Computed values

an O vacancy holding one H in amorphous In-La oxide (In:La = 5:1) (charge +1, with H bonded to In at 1.88 Å, In at 1.89 Å, and 2.63 Å from the nearest O) was studied in r²SCAN (remark: a learned potential made the glass; this method's wavenumbers just missed their lab check), where its highest harmonic vibrational frequency of H equals 1527 cm-1 and its H Bader charge equals -0.46 e.
The ligand transfer F* + TiCl4 → Cl* + TiFCl3, which hands Cl to a top Ga atom (originally bonded to 6 F) on sixfold-coordinated site on GaF₃(011̄2) (2.01 nm² surface cell) was studied in r2SCAN+rVV10 (remark: not checked against measurements), where its most strongly bound state energy found, relative to the isolated reactants equals -2.13 eV and its ΔE_reaction, most strongly bound state found to noninteracting products equals 1.87 eV.
An O atom (bonded to 1 In and 3 Ga; 3.99 Å from the defect) at interstitial H (charge -1; as a hydroxyl; nearest metals Zn at 2.4 Å, Ga at 2.5 Å, Zn at 2.6 Å, Ga at 2.6 Å and In at 3.1 Å) in amorphous In-Ga-Zn oxide (In:Ga:Zn = 1:4:1) was studied in HSE06 on r2SCAN geometries (remark: such values missed their lab check; a learned potential made the glass; metals trap two of the electrons, and in HSE06 such forms are almost never as stable as charge +1; includes a lasting rearrangement of the glass), where its NQCC C_Q for ¹⁷O equals -2.44 MHz.
The etch step (*Ge)GeF3 + HCl(g) → *GeH + GeClF3(g) (HCl breaking the last Ge-Ge back bond; once the site has reacted with 2 F2) on fluorine-passivated Ge(100)-2×1 surface with one fluorine atom on each dimer atom (1.28 nm² surface cell) was studied in r2SCAN+rVV10 (remark: its k-points omit Γ, so the gap may be too wide), where its calculated thin-slab energy gap before the reaction step, taking surface states into account equals 1.44 eV.
the reaction Ir(cod)(Cp)* + O* → Ir(Cp)* + cyclo[CH(O)CH2CH2CHCHCH2CH2CH]* on Ir(100) (cod: 1,5-cyclooctadiene) was studied in RPBE//rev-vdW-DF2 (remark: this method puts whole depositions too far uphill), where its Δ_rE for separately adsorbed species equals -1.86 eV.
Within PBEsol on rescaled r2SCAN geometries, the bound P–vacancy pair, with the vacancy on the Si site, in TiSi₂ (space group Cmcm) (minimum-energy V_Si site, P neighbors: 2 Si + 6 Ti, incl. E_f(V_Si), μ_P from PH₃ consumed and H₂ formed, μ_Si from elemental Si) (remark: not checked against measurements) is found to have a solution energy without ZPE correction of -0.14 eV and a solution energy including r2SCAN zero-point energy of -0.32 eV.
SiH₃CH₃* → SiH₂CH₃* + H* on Ni-precovered, Si-terminated NiSi₂(111) (15.6 Ni/nm²) (surface cell area 1.15 nm²) was studied in rev-vdW-DF2 (remark: this method missed its lab check on clean surfaces' barriers; it binds differently on the clean surface), where its transition-state energy relative to that on the clean surface, both referenced to the gas phase equals -2.03 eV.
Within HSE, a Mg dopant on a Si site adjacent to a Mg dopant on a Si site in 4H-SiC (hexagonal and quasi-cubic Si sites, net spin 3 μB at charge -1 and 2 μB at charge -2, metastable configuration at charge -2) (remark: the spin is unsure; the pair isn't bound at some charges) is found to have a (1-/2-) CTL above the VBM of 1.10 eV and a (1-/2-) CTL below the CBM of 2.04 eV.
The etch step (*O)2SiF2 + HF(g) + HF(g) → (*O)SiF3 + *OH + HF(g) (HF breaking the Si-O back bond, with a second HF as the proton's relay; once the site has reacted with 2 HF) on siloxane-terminated α-quartz SiO₂(0001), bare (1.44 nm² surface cell) was studied in HSE06-D3(BJ)//r2SCAN+rVV10 (remark: not checked against measurements), where its ΔE_ads of the co-adsorbed reactant pair (negative if favorable) equals -0.70 eV, its ΣE(isolated products) − ΣE(isolated reactants) equals -0.24 eV, its reaction energy from separated reactants to separated products at the most favorable site found equals -0.50 eV and its ΔE (separated reactants → adsorbed products) equals -0.56 eV.
Within rev-vdW-DF2, CHCHC(CC)CC/RuAl(110) with mixed Al/Ru termination is found to have a net Bader charge of the adsorbate of -2.85 e, an adsorption-induced work function change at a coverage of one adsorbate per 1.01 nm² of -0.08 eV and an ω_max of the adsorbate (harmonic) of 3023 cm-1.
Within PBEsol on HSE06 geometries, a Cl dopant on an O site adjacent to a N dopant on an O site in baddeleyite (ZrO₂) (charge -1, spin 1/2, on the O site with 4 Zr at a mean 2.21 Å and the O site with 3 Zr at a mean 2.09 Å, about C1 symmetry, nucleus: O with 4 Zr at 2.15 to 2.28 Å, 3.75 Å from the atom with the most spin) is found to have an isotropic ¹⁷O hyperfine constant A_iso of 0.07 MHz, an anisotropic part b of the ¹⁷O hyperfine interaction (A∥ = a_iso + 2b) of -2.54 MHz and a Voronoi spin population of the atom of 0.024 electrons.
Within r2SCAN molecular dynamics, one impact of a neutral 25 eV Ar atom on Si(100)-(2×1), with one Cl on each dimer atom, after 6.8 exchanges per nm² of Cl for F (incident along the normal, aimed at a point 0.1 Å from the highest Si atom, on a line that passes 0.59 Å from F 1.5 Å above the top and 0.10 Å from Si at the top, slab at 0 K) (remark: not checked against measurements; one trajectory, not a mean) is found to have a kinetic energy of the scattered Ar of 0.75 eV, an E_f/E_i of the scattered Ar of 3.0 %, an Ar reflection angle (from the surface normal) of 6 degrees and a deflection angle of the reflected Ar from its incoming direction of 174 degrees.
a single bismuth adatom on bare WC(0001) ending in W was studied in transition-state theory on RPBE with r2SCAN+rVV10's prefactor (remark: the same calculation in r2SCAN+rVV10 missed its lab check on barriers), where its site-to-site jump frequency per path along the easiest direction at 25 °C equals 310000 s⁻¹, its site-to-site jump frequency per path along the easiest direction at 100 °C equals 6.5e+06 s⁻¹, its site-to-site jump frequency per path along the easiest direction at 250 °C equals 2.1e+08 s⁻¹ and its site-to-site jump frequency per path along the easiest direction at 400 °C equals 1.5e+09 s⁻¹.
Interstitial Ni in Ti2CN (space group I41/amd) (an ordered alloy) was studied in RPBE on r2SCAN geometries (remark: not checked against measurements), where its dissolution energy of Ni, referenced to bulk Ni equals 5.10 eV.
interstitial hydrogen near the 4H-SiC(11̄00)/SiO₂ interface (distance to interface 1 = 1.7 Å, in a-SiO₂, CN(O) = 1 at q = +1, CN(O) = 1 at q = -1) was studied in HSE (remark: one site in one model; its rebonding leaves an atom further out short of a bond; involves a charge that breaks a bond of the interface's own; the H stays a proton, with its electrons on the stack's own atoms; this method missed its lab check), where its Fermi level above the amorphous SiO₂ VBM at which charge states 0 and -1 have equal formation energy equals 4.15 eV and its depth of the (0/-1) defect level below the conduction band edge of amorphous SiO₂ equals 3.32 eV.
Within r2SCAN+rVV10, Mn_6 cluster on monolayer MoSe₂ (most stable isomer not lying flat on the surface) (remark: its magnetic state differs between methods) is found to have a minimum Mn-Mn interatomic distance in the cluster of 2.63 Å, a shortest interatomic distance to Se in the surface of 2.52 Å, a total Bader charge of the cluster of 1.79 e, a net spin magnetisation of the cluster by Hirshfeld partitioning of 8.2 μ_B and an E_adh (vs. isolated cluster at its as-adsorbed geometry, positive if bound) of 3.36 eV.
the reaction SiCl4* → SiCl3* + Cl* on Si-terminated Mo3Si(110) precovered with 4.4 Cl per nm² (1.35 nm² cell) was studied in rev-vdW-DF2 (remark: this method missed its lab check on clean surfaces' barriers; any barrier to entering the layer is left out; DFT didn't follow the whole path), where its E_a,app (from the gas-phase reactant) equals -0.27 eV.
Within r²SCAN, Se segregated at the Σ5 (210)[001] symmetric tilt grain boundary in bcc Mo (Mo-site substitution in the boundary plane, coverage one solute per 0.89 nm²) (remark: this method missed its lab check) is found to have a solute segregation energy, referenced to a substitutional site in bulk Mo (negative values favour segregation) of -1.72 eV.
An O atom (bonded to 4 In; 2.75 Å from the defect) at interstitial H (charge -1; as a hydroxyl; nearest metals Zn at 2.2 Å, In at 2.3 Å, In at 2.6 Å, In at 2.8 Å and In at 3.4 Å) in non-crystalline In-Zn oxide of metal composition In:Zn = 5:1 was studied in r²SCAN (remark: not checked against measurements; a learned potential made the glass; it may ionize in a larger cell; metals trap two of the electrons, and in HSE06 such forms are almost never as stable as charge +1; without the cell's charged background, about 0.2 eV higher per unit of positive charge; with the core hole its sign may differ), where its O 1s binding energy shift in the initial-state approximation, relative to the O mean in the pristine film equals 0.14 eV and its O 1s BE shift (initial state only, same atom, defective minus pristine) equals 0.08 eV.
Within rev-vdW-DF2, the surface reaction cyclo[C(CH₂)CHCHCHCH](ads) → cyclo[C(CH)CHCHCHCH](ads) + H(ads) on HfN(100) with mixed Hf/N termination is found to have a C-H bond length in the transition state (breaking bond) of 1.93 Å, an abs(ν_imag) at the TS, rigid slab of 758 cm-1, a q_ads(TS), net Bader charge of -1.63 e and a zero-point energy contribution to the forward activation barrier of -0.13 eV.
the reaction COOH* → CO2* + H* on Al/Cu-terminated η2-CuAl(001) (axes b < c < a) was studied in RPBE//rev-vdW-DF2 (remark: not checked against measurements), where its Δ_rE for separately adsorbed species equals -0.31 eV.
A Mg dopant on a Ga site adjacent to a Zn dopant on a Ga site in β-Ga₂O₃ (charge -1, spin 1/2, on the Ga site with 4 O at a mean 1.84 Å and the Ga site with 6 O at a mean 2.00 Å, about C1 symmetry, nucleus: Ga with 4 O at 1.81 to 1.88 Å, 1.88 Å from the atom with the most spin) was studied in HSE, where its nuclear quadrupole coupling constant (NQCC) of gallium-69 equals 25.2 MHz, its quadrupole asymmetry parameter equals 0.84, its Voronoi spin population of the atom equals -0.006 electrons, its s-projected spin magnetization within the atom's PAW sphere equals -0.005 electrons, its N_p↑ − N_p↓ in the atom's PAW sphere equals -0.010 electrons and its d-projected spin magnetization within the atom's PAW sphere equals 0.005 electrons.
Ruddlesden-Popper Sr5Ti4O13 with 2 Sn for Ti in 2 formula units (lowest arrangement found, stress-free, space group Aea2, the ideal Ruddlesden-Popper cell's axes a ≤ b) was studied in r2SCAN+rVV10 (remark: not checked against measurements; its symmetry isn't settled), where its a-axis length equals 3.916 Å, its unit cell parameter b equals 3.916 Å, its cell parameter along the c axis equals 36.306 Å, its cell volume divided by the number of formula units equals 278.42 Å^3 and its mean interoctahedral B–X–B bond angle equals 173.3 degrees.
Within harmonic transition-state theory on r2SCAN+rVV10//rev-vdW-DF2, MeC(NMe)2* + HCOOH* → MeC(NMe)(NHMe)* + HCOO* on Co(0001) (HMe-amd: N,N'-dimethylacetamidine, Me-amd: N,N'-dimethylacetamidinate) (remark: the same calculation in rev-vdW-DF2 missed its lab check on barriers) is found to have a base-10 logarithm of the per-site forward rate constant in s⁻¹ at 200 °C and unit coverages of 9.1, a base-10 logarithm of the per-site forward rate constant in s⁻¹ at 300 °C and unit coverages of 9.7, a base-10 logarithm of the per-site forward rate constant in s⁻¹ at 400 °C and unit coverages of 10.1 and a log10 of the reverse rate coefficient in s⁻¹ per surface site at 300 °C, for unit coverages of the reacting species of 7.7.